crystal & space group & system & functional & remark & result \\
\hline
BaCaSr$_2$Zn$_2$Bi$_4$ & Cm, no. 8 & (001) plane strained biaxially by +1.5% & r²SCAN & - & strain energy 2.704 meV/atom; mean in-plane normal stress in the tension-positive convention 0.880 GPa \\
CdRuNi$_2$C & P4/mmm, no. 123 & uniaxial [100] strain of +4.5%, laterally clamped & MACE-MPA-0 (machine-learned potential) & - & strain energy 15.82 meV/atom; uniaxial stress (tension positive) 8.574 GPa \\
CoV & Pm-3m & +1% uniaxial strain along [110], other dimensions held & MEAM (force field) & - & strain energy 1.017 meV/atom; uniaxial stress (tension positive) 2.847 GPa \\
Pt$_3$In$_2$ & P6$_3$/mmc, no. 194 & ε_[1$\bar{1}$00] = -1%, uniaxial & GGA-PBEsol & - & strain energy 1.340 meV/atom; uniaxial stress (tension positive) -2.309 GPa \\
C$_8$H$_7$SbTe$_2$ & P2$_1$, no. 4 & (001) plane strained biaxially by -0.5% & rVV10 & doubtful: the cell isn't fully relaxed & strain energy 0.134 meV/atom; mean in-plane normal stress in the tension-positive convention -0.161 GPa \\
MgZn$_2$O$_3$ & P$\bar{3}$m1, no. 164 & (0001) plane strained biaxially by +0.8% & MACE-MPA-0 (machine-learned potential) & - & strain energy 1.330 meV/atom; mean in-plane normal stress in the tension-positive convention 2.619 GPa \\
SnGeSeTe & R3m, no. 160 & ε_[0001] = +2%, uniaxial & LDA & - & strain energy 1.289 meV/atom; uniaxial stress (tension positive) 0.771 GPa \\
CsPbBr3 & P4/mbm & -3% uniaxial strain along [001] & PET-MAD-S 1.6 (machine-learned potential) & - & strain energy 5.112 meV/atom; uniaxial stress (tension positive) -1.358 GPa \\
LaY3Ag4O4 & I4mm & -2% biaxial strain in the (100) plane & MACE-MPA-0 (machine-learned potential) & - & strain energy 7.753 meV/atom; mean in-plane normal stress in the tension-positive convention -3.349 GPa \\
NpCu$_4$Al$_8$ & I4/mmm, no. 139 & (001) plane strained biaxially by +1.5% & GGA-PBEsol & - & strain energy 5.113 meV/atom; mean in-plane normal stress in the tension-positive convention 3.533 GPa \\
Ti2MoGe6 & C222 & -0.5% biaxial strain in the (001) plane & SevenNet-l3i5 (machine-learned potential) & - & strain energy 0.610 meV/atom; mean in-plane normal stress in the tension-positive convention -1.235 GPa \\
C$_7$H$_8$S & P2$_1$, no. 4 & (010) plane strained biaxially by +1.2% & rVV10 & - & strain energy 0.074 meV/atom; mean in-plane normal stress in the tension-positive convention 0.090 GPa \\
Ca$_4$Ni$_4$Al & C2/m, no. 12 & +1.5% (010) biaxial strain, out-of-plane dimension fixed & SevenNet-0 (machine-learned potential) & - & strain energy 3.183 meV/atom; mean in-plane normal stress in the tension-positive convention 1.594 GPa \\
InAlTe$_2$ & Cm, no. 8 & ε_[100] = +3%, uniaxial & r²SCAN & - & strain energy 3.724 meV/atom; uniaxial stress (tension positive) 1.210 GPa \\
Ba$_2$ScTaO$_6$ & P4/mmm, no. 123 & uniaxial [001] strain of -1.5%, laterally clamped & PET-OMat-S (machine-learned potential) & - & strain energy 2.374 meV/atom; uniaxial stress (tension positive) -3.633 GPa \\
L12 Pt3Sn & Pm-3m & +1% uniaxial strain along [111] & PET-OMAD-S (machine-learned potential) & - & strain energy 0.965 meV/atom; uniaxial stress (tension positive) 1.909 GPa \\
delta-GaSe & - & strained +3% in shear between [1$\bar{1}$00] and [11$\bar{2}$0] & CHGNet 0.3.0+D3(BJ) (machine-learned potential) & - & strain energy 0.625 meV/atom; shearing stress (τ) 0.382 GPa \\
Sn3GeTe4 & P2/c & -3% uniaxial strain along [001] & r²SCAN & - & strain energy 5.233 meV/atom; uniaxial stress (tension positive) -1.627 GPa \\
BeAg2SnSe4 & I-42m & -1% biaxial strain in the (001) plane & PET-MAD-S 1.6 (machine-learned potential) & - & strain energy 1.034 meV/atom; mean in-plane normal stress in the tension-positive convention -0.684 GPa \\
CoIn$_8$ & P$\bar{6}$2m, no. 189 & (0001) plane strained biaxially by +1.5% & GGA-PBEsol & doubtful & strain energy 2.338 meV/atom \\
TaV$_5$Rh$_2$ & P$\bar{4}$m2, no. 115 & +2% (001) biaxial strain, out-of-plane dimension fixed & GGA-PBEsol & - & strain energy 18.11 meV/atom; mean in-plane normal stress in the tension-positive convention 10.34 GPa \\
PbGeSi & P$\bar{3}$m1, no. 164 & (0001) plane strained biaxially by +1.2% & HSE & doubtful & strain energy 1.358 meV/atom \\
Cd3Hg2SSe4 & R3m & -1% uniaxial strain along [0001] & Stillinger-Weber (force field) & - & strain energy 0.683 meV/atom; uniaxial stress (tension positive) -0.799 GPa \\
Sr2PtAl & R3m & +2.4% biaxial strain in the (0001) plane & mBEEF & doubtful & strain energy 8.229 meV/atom \\